Simulation summary

With r2SCAN, quasi-harmonic to first order, we obtain for YNiSb [F-43m] a r²SCAN orientation-averaged coefficient of linear thermal expansion at 300 K of 11.1 10⁻⁶/K, a mean linear CTE (300–1000 K, r2SCAN) of 11.5 10⁻⁶/K, a r2SCAN Grüneisen parameter γ at 300 K of 1.73 and a r2SCAN thermal pressure coefficient at 300 K of 3.22 MPa/K.

Calculations on YCO3 [C2/m] with a learned potential, on a structure that the potential relaxed and DFT didn't yield a mean atomic volume of the structure optimised with a machine-learned potential and not with DFT of 11.60 A^3/atom, an energy of formation ΔE_f from a machine-learned interatomic potential at the geometry optimized with that potential rather than DFT of -2.703 eV per atom and an energy relative to competing phases from a machine-learning potential, on a geometry optimized with the potential but not with DFT of 104 meV per atom.

Calculations on CsBeF3 [Cmc21] with HSE06 hybrid DFT yield a calculated smallest valence-to-conduction band separation at the same k-point of 8.98 eV.

Calculations on DyIr2Be3 [P6/mmm] with r2SCAN meta-GGA (remark: 4f moments left out; the magnetic order is undecided) yield a magnetic moment per atom of 0.1 Bohr magnetons per atom.

With HSE06 hybrid DFT, we obtain for Ca2O(OH)2 [R-3m] a calculated smallest valence-to-conduction band separation at the same k-point of 5.89 eV.

Calculations on TlFeOF2 [P4/mmm] with r2SCAN meta-GGA yield a maximum local magnetic moment of 3.71 μ_B, a magnetization of 0.00 T and a FM stabilisation energy against the most favourable competing order of -247 meV per magnetic atom.

With r2SCAN+D4, we obtain for GaB2F7 [P1] a volume of 14 A^3/atom.

Calculations on Tl3LaCu2S4 [C2/m] with r2SCAN+rVV10 yield a theoretical density of 6.81 g/cm3, an energy relative to competing phases of 54 meV per atom and a cohesive energy of the solid of 4.05 eV per atom.

Calculations on LaPuZn2 [P4/mmm] with r2SCAN meta-GGA yield a ΔE_f of -0.3 eV per atom.

Calculations on Zr2PCl2 [R-3m] with optB86b-vdW yield a ΔE_f of -1.7 eV per atom.

With r2SCAN with independent particles and r2SCAN's gap, where absorption reaches 1 per μm, we obtain for Ge2SCl2 [Cmcm] (gap: own, wavelength: 589, thickness: 500) an absorption onset (α = 1 μm⁻¹) of 0.73 eV.

With r2SCAN meta-GGA, we obtain for Na2BiSbS4 [Ccc2] a volume of 24 A^3/atom.